Calculated properties

CaCu2Zn9 (space group P6/mmm), neutral Cu interstitial, 36-atom cell, from the pure elements; r2SCAN; defect formation energy: 0.49 eV
Sc₃In₂GaN₆ (space group Amm2), V_N[0] center (site 6 of 6), 24-site supercell, all Δμ = 0 relative to the elemental phases; vdW-DF3-opt2 (remark: doubtful: it includes the strain energy of another functional's geometry); defect formation energy: 2.93 eV
YB (space group Cmcm), V_Y[0] center, boron-rich, 36 atoms/cell; LDA (remark: doubtful: it includes the strain energy of another functional's geometry); defect formation energy: 2.37 eV
CuGe₂P₃ (space group Cc), Ge_P[0] center (site 2 of 3), 36-site supercell, all Δμ = 0 relative to the elemental phases; PBEsol; defect formation energy: 0.51 eV
Ba₂AuTe₂F₂ (space group P-4m2), V_F[0] center (site 2 of 2), 28-site supercell, all Δμ = 0 relative to the elemental phases; r2SCAN; defect formation energy: 4.93 eV
LaBiO2Te (space group I4mm), neutral La vacancy, 25-atom cell, from the pure elements; r2SCAN+rVV10 (remark: doubtful: the cell, or its vacuum, may be too small for this result); defect formation energy: 9.53 eV
PtAu15 (space group P-6m2), neutral N interstitial, 32-atom cell, Au-rich; HSE06 (remark: doubtful: it includes the strain energy of another functional's geometry); defect formation energy: 4.35 eV
Sr₃FeN₃ (space group P6₃/m), V_Fe[0] center, 28-site supercell, all Δμ = 0 relative to the elemental phases; WC (remark: doubtful: it includes the strain energy of another functional's geometry); defect formation energy: 4.48 eV
Ti2Ru2NiAl (space group P3m1), neutral Ni-on-Al antisite, 36-atom cell, from the pure elements; r2SCAN; defect formation energy: 1.36 eV
Al₆As₅Sb (space group C222), V_As[0] center (site 2 of 3), 24-site supercell, all Δμ = 0 relative to the elemental phases; HSE06 (remark: doubtful: it includes the strain energy of another functional's geometry); defect formation energy: 4.32 eV
MgAu₅As (space group P4/mmm), V_Au[0] center (10-fold site), 28-site supercell, all Δμ = 0 relative to the elemental phases; PBEsol; defect formation energy: 0.52 eV
Lu5Ga3O (space group Fmmm), neutral Ga vacancy (9-fold site), 36-atom cell, from the pure elements; PBEsol; defect formation energy: 2.49 eV
KNaZn₃O₄ (space group Cm), V_O[0] center (next to 2 Na and 2 Zn), 27-site supercell, all Δμ = 0 relative to the elemental phases; PBEsol; defect formation energy: 4.03 eV
La₂Cr₂CSi₂ (space group I4/mmm), V_La[0] center, 35-site supercell, all Δμ = 0 relative to the elemental phases; r2SCAN; defect formation energy: 2.97 eV
In3PSb2 (space group P3m1), neutral In vacancy (site 5 of 6), 36-atom cell, from the pure elements; MS0 (remark: doubtful: it includes the strain energy of another functional's geometry); defect formation energy: 2.65 eV
V (vanadium) (space group Pm-3n), Oᵢ[0] center, 32-site supercell, all Δμ = 0 relative to the elemental phases; PBEsol; defect formation energy: -3.86 eV